Task: estimate the HSE06 ΔSCF result for an Al atom (bonded to 4 N at 1.89 to 1.92 Å; 5.6 Å from the defect's centre; 3.9 Å into the Al0.25Ga0.75N from the interface at the N face (000-1) of Al0.25Ga0.75N) at interstitial H (charge +1; 5.1 Å into the Al0.25Ga0.75N from the interface at the N face (000-1) of Al0.25Ga0.75N) in a stack of SiO2 on the polar faces of Al0.25Ga0.75N (remark: atoms' shifts narrowly missed their lab check; one small model of the interface; the frozen core made Al's shifts 12% off in test molecules; not converged with the cell's size).
Answer: ΔBE (Al 2p, same atom, with defect minus without) 0.15 eV

Task: estimate the r2SCAN result for an In atom (with a share of the trapped electrons; neighbours O at 2.14, 2.17, 2.23 and 2.30 Å; nearest metal In at 2.92 Å; 1.81 Å from the defect) at an O vacancy holding one H (charge -1; as H on metal; the missing O was bonded to 4 In; nearest metals In at 1.8 Å, In at 1.9 Å, In at 2.1 Å, In at 2.8 Å and Ga at 3.7 Å) in amorphous In-Ga-Zn oxide (In:Ga:Zn = 5:1:3) (remark: such values missed their lab check, which had only other elements; a learned potential made the glass; it may ionize in a larger cell; metals trap two of the electrons, and in HSE06 such forms are almost never as stable as charge +1).
Answer: nuclear quadrupole interaction constant C_Q(¹¹⁵In) 211 MHz and quadrupolar asymmetry parameter ηQ 0.46